Calculations on Pb_Al (next to 9 Al and 3 Ga) in Ag3Ga2Al6 (No. 166) (1 out of 24) with LDA (remark: doubtful) yield a density of states N(E) averaged over approximately EF ± 0.4 eV of 0.333 states/eV per atom.
With LDA, we obtain for Zn substituting for Si (4-fold site) in IrNiSi4 (R-3m) (1 in 16) a density of states N(E) averaged over approximately EF ± 0.4 eV of 0.274 states/eV per atom.
With PBEsol, we obtain for rock-salt SnAs (Fm-3m) a density of states N(E) averaged over approximately EF ± 0.4 eV of 0.354 states/eV per atom.
With r2SCAN, we obtain for Ti6NbMoC4 (No. 160) a density of states N(E) averaged over approximately EF ± 0.4 eV of 0.685 states/eV per atom.
Calculations on Cd_Au in LaPdAuIn (No. 160) (1 out of 8) with SOGGA yield a density of states N(E) averaged over approximately EF ± 0.4 eV of 0.555 states/eV per atom.
With r2SCAN, we obtain for Sc3Cu2Ga9 (No. 71) a density of states N(E) averaged over approximately EF ± 0.4 eV of 0.324 states/eV per atom.
With LDA, we obtain for Cr4BiSe8 (R-3m) a density of states N(E) averaged over approximately EF ± 0.4 eV of 0.527 states/eV per atom, a spin polarisation of the electronic states near the Fermi level of 81.05 % and a largest atomic spin magnetic moment of 2.971 μ_B.
With optB86b-vdW, we obtain for Va_Ta (q = 0) in Ta2Pd (No. 69) (27 atoms/cell) a density of states N(E) averaged over approximately EF ± 0.4 eV of 0.787 states/eV per atom.
With r²SCAN+rVV10, we obtain for Va_Mo (q = 0) in Ti3Mo3Ge2Si (No. 157) (27 atoms/cell) a density of states N(E) averaged over approximately EF ± 0.4 eV of 0.664 states/eV per atom.
Calculations on Ca2Ta2Ni11Pd (No. 139) with PBEsol yield a density of states N(E) averaged over approximately EF ± 0.4 eV of 0.864 states/eV per atom and a CaTaPd6–CaTaNi6 mixing energy (P4/mmm endmembers as reference) of 37.38 meV per atom.
Calculations on LaCoRhPt3 (No. 74) with LDA (remark: not the ground state) yield a density of states N(E) averaged over approximately EF ± 0.4 eV of 1.119 states/eV per atom, a spin polarisation of the electronic states near the Fermi level of -24.41 % and a largest atomic spin magnetic moment of 1.169 μ_B.
Calculations on Va_Se (q = 0) in La2SbSe (No. 123) (32 atoms/cell) with PBEsol yield a density of states N(E) averaged over approximately EF ± 0.4 eV of 0.519 states/eV per atom.
With HSE06+D3(BJ), we obtain for Va_Te (q = 0) in AuTeH (No. 2) (36 atoms/cell) a density of states N(E) averaged over approximately EF ± 0.4 eV of 0.099 states/eV per atom.
Calculations on D019 Co3Pt with PBEsol yield a density of states N(E) averaged over approximately EF ± 0.4 eV of 0.839 states/eV per atom, a spin polarisation of the electronic states near the Fermi level of -50.61 % and a largest atomic spin magnetic moment of 1.797 μ_B.
Calculations on Pb_Al (next to 6 Al, 2 Fe and 4 La) in LaFeAl4 (No. 51) (1 out of 16) with HSE06 yield a density of states N(E) averaged over approximately EF ± 0.4 eV of 0.333 states/eV per atom.
With PBEsol, we obtain for NbMoHf2O8 (No. 21) a density of states N(E) averaged over approximately EF ± 0.4 eV of 0.263 states/eV per atom, a spin polarisation of the electronic states near the Fermi level of 68.81 % and a largest atomic spin magnetic moment of 2.090 μ_B.
Calculations on Rh_Ga (q = 0) in Sc3Rh2PdGa3 (No. 157) (27 atoms/cell) with r2SCAN yield a density of states N(E) averaged over approximately EF ± 0.4 eV of 0.587 states/eV per atom.
Calculations on BaPtCu (No. 187) with LDA yield a density of states N(E) averaged over approximately EF ± 0.4 eV of 0.440 states/eV per atom.
With MS-B86bl, we obtain for MgCu5 (No. 191) a density of states N(E) averaged over approximately EF ± 0.4 eV of 0.327 states/eV per atom.
Calculations on Va_Zn (q = 0) in ScPt2Zn3 (No. 191) (36 atoms/cell) with r²SCAN+SOC yield a density of states N(E) averaged over approximately EF ± 0.4 eV of 0.427 states/eV per atom.
Calculations on PdNi2Ge4 (R-3m) with rev-vdW-DF2 yield a density of states N(E) averaged over approximately EF ± 0.4 eV of 0.361 states/eV per atom.
With PBEsol, we obtain for Sc6OsTe2 (No. 189) a density of states N(E) averaged over approximately EF ± 0.4 eV of 0.932 states/eV per atom.
Calculations on Zn_Fe (next to 8 Fe) in D03-ordered triiron aluminide (1 out of 24) with PBEsol yield a density of states N(E) averaged over approximately EF ± 0.4 eV of 0.977 states/eV per atom, a spin polarisation of the electronic states near the Fermi level of -28.98 % and a largest atomic spin magnetic moment of 2.414 μ_B.
Calculations on Va_Pd (q = 0) (4-fold site) in Ca2Pd3AuGa4 (No. 115) (30 atoms/cell) with r2SCAN yield a density of states N(E) averaged over approximately EF ± 0.4 eV of 0.465 states/eV per atom.
Calculations on Ti_Hf (next to 1 Hf, 12 Mn and 3 Nb) in Hf3NbMn8 (No. 156) (1 out of 9) with r2SCAN (remark: doubtful) yield a density of states N(E) averaged over approximately EF ± 0.4 eV of 0.804 states/eV per atom, a spin polarisation of the electronic states near the Fermi level of -0.16 %, a total spin magnetic moment of the cell of 24.68 μ_B and a largest atomic spin magnetic moment of 3.128 μ_B.
Calculations on Ge_Au in fluorite-type AuIn2 (1 out of 8) with r2SCAN yield a density of states N(E) averaged over approximately EF ± 0.4 eV of 0.327 states/eV per atom.
With r2SCAN, we obtain for Zr6AuAg (No. 200) a density of states N(E) averaged over approximately EF ± 0.4 eV of 1.015 states/eV per atom.
With LDA, we obtain for Va_Cu (q = 0) (next to 6 Al, 4 Cu and 2 Ni) in NiCu5Al4 (No. 8) (30 atoms/cell) a density of states N(E) averaged over approximately EF ± 0.4 eV of 0.333 states/eV per atom.
Calculations on Va_Cu (q = 0) in TiCu2Ge (No. 123) (32 atoms/cell) with HSE06 yield a density of states N(E) averaged over approximately EF ± 0.4 eV of 0.382 states/eV per atom.
With PBEsol, we obtain for V2Mo (No. 227) a density of states N(E) averaged over approximately EF ± 0.4 eV of 0.841 states/eV per atom.
With PBEsol, we obtain for a neutral W vacancy (site 5 of 6) in HfTiW14 (Cmmm) (32-atom cell) a density of states N(E) averaged over approximately EF ± 0.4 eV of 0.600 states/eV per atom.
Calculations on TiMo2Si2C5 (No. 160) with HSE06 yield a density of states N(E) averaged over approximately EF ± 0.4 eV of 0.304 states/eV per atom.